Simulation summary

- the aqueous cleavage of the Zn-O bond of Zn(OH)(H2O)2-OSn(OH)3 (a cluster model of an oxide of In, Ga, Zn or Sn, such as IGZO or ITO) by OH⁻, 3 further explicit waters, etchant at 1 mol/L, hydrolysis: ωB97M-V/C-PCM//B3LYP-D4 (remark: this method missed its lab check; the change with temperature is unreliable; the metal has fewer neighbors than in many solids, so may react far more easily than its film; the metal may hold too few waters; ωB97M-V's barriers on metals are below measured ones; forms with a further bridge, which can be much lower, were left out) per-bond log10 TST rate (rate in s⁻¹) for 1 M etchant at T = 80 °C 4.3
- wurtzite GaN with Ca on 4.17% of the cation sites and Ta on 2.08% of the cation sites, stress-free, one quasi-random Ga45Ca2TaN48 cell, single domain: PBEsol (remark: not checked against measurements) piezoelectric stress constant e33 0.83 C m⁻², piezoelectric stress constant e31 -0.42 C m⁻², piezoelectric stress constant e15 -0.29 C m⁻², e31,f -0.66 C m⁻²
- dissociative electron capture by gaseous InF(NH2) to form the InF⁻ anion and neutral NH2: B2GP-PLYP-D3(BJ)//ωB97X-D3(BJ) (remark: not checked against measurements) E_th (thermochemical, 0 K) 0.58 eV
- amorphous HfO2 with 6.7 OH groups/nm², C atom (bonded to 3 H and C) of intact adsorbed SiMe3(OEt), adsorbed at an areal density of 0.84/nm²: PBEsol ΔSCF on r2SCAN+rVV10 geometries (remark: its lab check passed, but had no case like this; one small patch, and a learned potential made the glass) C 1s XPS binding energy referred to the vacuum level of the surface before adsorption and calibrated to a single measured peak 289.65 eV
- Ir(111), with a quarter layer of O in fcc hollows (2×2), Cl atom (in Cl2P; bonded to P, and to Ir of the surface) of reacted PCl3 (split into Cl2P (on Ir and O) and Cl (on Ir)), coverage 0.98 per nm²: r2SCAN on r2SCAN+rVV10 geometries (remark: other products may be lower) net Bader charge of the chlorine atom in the ground state -0.40 e, Bader charge on Cl in the core-hole state, including the charge of the hole 0.05 e, adsorbate Bader electron gain in the core-hole state (overstates charge transfer) 0.69
- SiBr2I adsorbed on Si-terminated Mo5Si3(110): r2SCAN+rVV10//rev-vdW-DF2 (remark: the same calculation in rev-vdW-DF2 missed its lab check) reaction energy of formation from gaseous HBr, SiH4, HI and H2 -3.68 eV
- hydroxylated α-cristobalite SiO2(101) (single silanols, 4.9 OH/nm²), gain peak (mostly the antisymmetric deformation of CH3 bonded to N) in the infrared difference spectrum (after less before, reacting groups only, field normal to the surface, 20 cm-1 line width) of the step O-H* + HfCp(NMe2)3 → O-Hf(C5H5)(NMe2)2* + HNMe2, simulation cell of 1.6 nm²: r2SCAN+rVV10 (remark: such values missed their lab check in r2SCAN+rVV10; the product may have lower forms) wave number (harmonic) 1485 cm⁻¹
- one additional N atom incorporated in an amorphous Ti42Si8N50 matrix, gas-phase N2 in equilibrium with the half-filled most stable site, ideal-gas approximation, mean over simulation cells: r2SCAN (remark: not checked against measurements; the glass itself settled at a site, which makes this unsure; a most stable site has a host atom moved to another place, and a lower one may have been missed; a learned potential made the glass) base-10 logarithm of the gas pressure in bar at 25 °C -70.3, base-10 logarithm of the gas pressure in bar at 100 °C -54.3, base-10 logarithm of the gas pressure in bar at 400 °C -26.1
- removal of one fluorine atom from an isolated NiF2 molecule to leave NiF: CCSD(T)//ωB97X-D3(BJ) (remark: not checked against measurements) BDE(0 K) 5.23 eV
- aqueous [Pd(C5H7O2)(H2O)2]⁺, square planar, singlet, ligand bound by 2 carbonyl O; ligand, in any protonation state: acetylacetonate: B3LYP-D4/C-PCM with no outer waters (remark: a structure keeps a stray imaginary mode) bond length from Pd to the ligand's carbonyl O 1.966 Å, Pd–OH2 bond length 2.091 Å
- the gas-phase dissociation SnMe(NMe2)2 → SnMe(NMe2) + NMe2: PBE0-D3(BJ)//ωB97X-D3(BJ) (remark: not checked against measurements) BDE(0 K) 1.01 eV
- surface step Al(C2H5)3* + RhCl(CO)2* → Al(C2H5)3Cl* + Rh(CO)2* on the Al/Rh-terminated (110) face of RhAl: rev-vdW-DF2 (remark: a lower path, on which other bonds change too, may exist) TS Rh···Cl distance (bond cleavage) 2.94 Å, forming Al-Cl bond distance at the TS 3.26 Å, imaginary frequency of the transition state (magnitude, rigid slab) 29 cm⁻¹, q_ads(TS), net Bader charge -1.27 e, ΔE_ZPE‡ for the forward reaction 0.00 eV
- gaseous FeO(OH), name: hydroxooxoiron: ωB97M-V//ωB97X-D3(BJ) (remark: not checked against measurements; the double hybrid and the other functionals disagree; a ground state's spin is unsure) adiabatic ionisation potential (AIP) 9.76 eV
- gas-phase DEA reaction SnBrI + e⁻ → SnBr⁻ + I: r2SCAN-D4//ωB97X-D3(BJ) (remark: not checked against measurements) E_th (thermochemical, 0 K) 1.23 eV
- Sr2Pd (space group Pnma), r2SCAN structure, axes b < a < c: r2SCAN (ρ₀λ)_a, constant mean free path 42.8 ×10⁻¹⁶ Ω m², ρλ along the b axis at constant λ 49.1 ×10⁻¹⁶ Ω m², (ρ₀λ)_c, constant mean free path 36.9 ×10⁻¹⁶ Ω m², product of bulk resistivity and electron mean free path ρ_0λ (constant λ, conductivity averaged over directions) 42.4 ×10⁻¹⁶ Ω m²
- ZnInGaO4 (space group R3m), interstitial F, ordered model, charge -1, no free-carrier scattering, 1e20 defects/cm³: HSE06 (partly with r2SCAN force constants) + T-matrix and Boltzmann transport (remark: the same calculation in r2SCAN missed its lab check on dopants that give free carriers; the defect's scattering is probably a little low; the real, disordered material conducts heat much less well) lattice thermal conductivity perpendicular to the c axis at room temperature 23.1 W m⁻¹ K⁻¹, lattice contribution to the thermal conductivity in the c direction at room temperature 17.4 W m⁻¹ K⁻¹
- ZnO, aluminum dopant on a zinc site complexed with a sodium dopant on a zinc site (Al_Zn–Na_Zn), charge 0, atom: Na with 4 O at 2.16 to 2.23 Å, part of the defect: r2SCAN net Bader charge on Na in the ground state 0.84 e
- β-Si3N4(0001) with 6.0 F and 6.0 NH per nm², band of the antisymmetric Si-N stretch of NH bonded to two Si (mixed with the bend of NH bonded to two Si; motion of the slab's own bonds; 9 modes per cell), simulation cell of 1.5 nm²: r2SCAN+rVV10 (remark: such values missed their lab check in r2SCAN+rVV10) harmonic wavenumber of the lowest mode in the band 956 cm⁻¹, ω_harm (highest mode of the band) 973 cm⁻¹, harmonic infrared absorption frequency for surface-normal polarisation 956 cm⁻¹, harmonic vibrational wavenumber for polarisation in the surface plane 962 cm⁻¹
- two-atom system of uncharged S and Cd in free space, lowest electronic state found, unrestricted calculation: scalar-relativistic r2SCAN excess of α over β electrons at an interatomic distance of 2 Å 0.00, excess of α over β electrons at an interatomic distance of 2.2 Å 0.00
- the gas-phase abstraction TiI4 + H → TiI3 + HI: transition-state theory with Eckart tunneling on r2SCAN-D4//ωB97X-D3(BJ) (remark: not checked against measurements) log10(k_∞/cm³ molecule⁻¹ s⁻¹) at 100 °C -9.4, log10(k_∞/cm³ molecule⁻¹ s⁻¹) at 200 °C -9.4, log10(k_∞/cm³ molecule⁻¹ s⁻¹) at 300 °C -9.5, log10(k_∞/cm³ molecule⁻¹ s⁻¹) at 400 °C -9.5
- gaseous GeMe3(NEtMe), name: (ethylmethylamino)trimethylgermane: r2SCAN-D4//ωB97X-D3(BJ) (remark: not checked against measurements) IE_v 7.34 eV, adiabatic ionisation potential (AIP) 6.87 eV
- oxygen vacancy in 1:3:2 amorphous In-Ga-Zn oxide (In:Ga:Zn cation ratio), N = 168 atoms, sample 7: DD-PBE0 (remark: a learned potential made the glass; not checked against measurements) defect level +2/0 below E_C (positive = below the CBM), with each charge state at its minimum-energy site 0.95 eV
- a single C adatom on Co(0001): RPBE (remark: not checked against measurements) atomic adsorption energy with respect to the isolated atom (negative means binding) -6.368 eV
- amorphous-phase Ga2O3, O atom (neighbours Ga at 1.90 Å (which has 4 O), Ga at 1.99 Å (4 O), Ga at 2.08 Å (6 O), Ga at 2.09 Å (5 O); 2.26 Å from the defect) at an O vacancy (charge +1; the missing O was bonded to 3 Ga; nearest metals Ga at 1.7 Å, Ga at 1.9 Å, Ga at 2.0 Å, Ga at 3.1 Å and Ga at 3.4 Å): LAK on r2SCAN geometries (remark: not checked against measurements; a learned potential made the glass; this form is never the stable one in HSE06) oxygen-17 isotropic hyperfine coupling (HFC) -148 MHz, principal value of A(¹⁷O) with the smallest magnitude -129 MHz, intermediate-magnitude principal component of the oxygen-17 hyperfine interaction -130 MHz, ¹⁷O hyperfine principal value (largest in magnitude) -185 MHz
- indium zinc oxide (amorphous, 1 In per 5 Zn), Zn atom (bonded to 4 O; 3.86 Å from the defect) at an O vacancy holding one H (charge -1; as H on metal; the missing O was bonded to 1 In and 3 Zn; nearest metals Zn at 1.8 Å, Zn at 2.2 Å, In at 2.3 Å, Zn at 2.5 Å and Zn at 3.1 Å): r2SCAN (remark: not checked against measurements; a learned potential made the glass; it may ionize in a larger cell; metals trap two of the electrons, and in HSE06 such forms are almost never as stable as charge +1; without the cell's charged background, about 0.2 eV higher per unit of positive charge; with the core hole its sign may differ) Zn 1s BE shift (initial state only) vs. mean Zn BE of the defect-free film 0.30 eV, initial-state zinc 1s core-electron binding energy minus that of the same atom without the defect 0.09 eV
- Si, silicon vacancy complexed with fluorine in an interstitial position (V_Si–F_i), charge 0, spin 1/2, about Cs symmetry, nucleus: Si with 4 Si at 2.34 to 2.37 Å, 6.06 Å from the atom with the most spin, mean of 2 alike: DD-PBE0 on HSE06 geometries (remark: the isotropic part lacks core polarization) Fermi-contact hyperfine coupling a for silicon-29 -13.3 MHz, axial spin-dipolar term b of the ²⁹Si A-tensor (A∥ = a_iso + 2b) -2.32 MHz
- N on O's site in a stack of amorphous ZrO2 between Pt(111) electrodes, 1.0 Å from the electrode's outer plane at interface 1, at a site bonded to 1 Pt + 3 Zr, 9.9×10¹³ per cm²: HSE06 (remark: one site in one model; the defect moves or rebonds away from this site; includes a wider rearrangement of the stack; another form of the defect shifts it differently; run without spin; only its sign was checked against measurements) Δφ_bn (positive if EWF rises) -0.14 eV
- amorphous In-Ga-Zn oxide (In:Ga:Zn = 2:1:1), In atom (with a share of the trapped electrons; neighbours O at 2.14, 2.16, 2.28 and 2.60 Å; nearest metal In at 2.84 Å; 4.36 Å from the defect) at interstitial H (charge -1; as a hydroxyl; nearest metals Ga at 2.4 Å, In at 2.5 Å, In at 2.6 Å, Zn at 2.7 Å and In at 3.0 Å): r2SCAN ΔSCF (remark: not checked against measurements; a learned potential made the glass; it may ionize in a larger cell; metals trap two of the electrons, and in HSE06 such forms are almost never as stable as charge +1; without the cell's charged background, about 0.2 eV higher per unit of positive charge) In 3d core-level binding energy shift relative to the In average in the defect-free film -0.24 eV
- HfF3(OH2) + F⁺ + 2e⁻ channel in the electron ionization of gas-phase HfF4(OH2): B2GP-PLYP-D3(BJ)//ωB97X-D3(BJ) (remark: not checked against measurements) E_th (thermochemical, 0 K) 24.34 eV
- electron-induced dipolar dissociation of gaseous CFClBr into Cl⁻ and CFBr⁺: r2SCAN-D4//ωB97X-D3(BJ) (remark: not checked against measurements) E_th (thermochemical, 0 K) 8.85 eV
- attack of H3PO4 in water that splits the Al–O bond of the anionic aluminum silicate model cluster [Al(OH)3–OSi(OH)3]⁻, 3 additional explicit water molecules, 1 M etchant, pathway in which the metal first binds the incoming group: ωB97M-V/C-PCM//B3LYP-D4 (remark: this method missed its lab check; includes the metal's uptake of water; the metal may hold too few waters; forms with a further bridge, which can be much lower, were left out) complexation free energy at 25 °C (reactant complex minus separated reactants) -13.6 kJ/mol, Gibbs free energy change at 25 °C from the separated reactants to transition state 1 (Al-O bond-forming step) 5.3 kJ/mol, free energy of intermediate 1 (bond not yet cleaved, new ligand other than water bound to the metal) at 25 °C with respect to the separated reactants -62.9 kJ/mol, free energy of the second transition state (2 hydrogen transfers) with respect to the isolated reactants at 25 °C -3.9 kJ/mol, free energy of intermediate 2, with the bond unbroken and a new non-aqua ligand on the metal centre, relative to the isolated reactants at 25 °C -18.1 kJ/mol, free energy at 25 °C of the third activated complex (cleavage of the Al-O bond) with the separated reactants taken as zero -4.8 kJ/mol
- Rh(CO)2 adsorbed on Rh(111): RPBE//rev-vdW-DF2 (remark: the same calculation in rev-vdW-DF2 missed its lab check) E_f (vs. Rh(s), CH4(g), H2O(g), H2(g)) 3.38 eV